Simulation summary

PuMo2Si2C [P4/mmm] / r²SCAN / magnetic moment 0.00 μ_B/atom
Sc2NiSi [Amm2, #38] / r²SCAN / magnetic moment 0.00 μ_B/atom
AlTiNbO6 [P4_2nm, #102] / r²SCAN / magnetic moment 0.00 μ_B/atom
Sr2AlO4 [I4/mmm, #139] / r²SCAN / magnetic moment 0.14 μ_B/atom
BaSF [Cmce, #64] / r²SCAN / magnetic moment 0.00 μ_B/atom
NaSrAsO4 [P61] / r²SCAN / magnetic moment 0.00 μ_B/atom
TiVGeC [P-3m1, #164] / r²SCAN / magnetic moment 0.00 μ_B/atom
Cs2Ba2O3 [R-3m, #166] / r2SCAN+rVV10 / magnetic moment 0.00 μ_B/atom
Dy3Ir7B2 [R-3m, #166] / r²SCAN (remark: 4f moments left out) / magnetic moment 0.00 μ_B/atom
alpha-Ge / r²SCAN / magnetic moment 0.00 μ_B/atom
Fe3Ir13 [Im-3m, #229] / r²SCAN (remark: the magnetic order is undecided) / magnetic moment 0.21 μ_B/atom
ThB2C2 [P4/mbm, #127] / r²SCAN / magnetic moment 0.00 μ_B/atom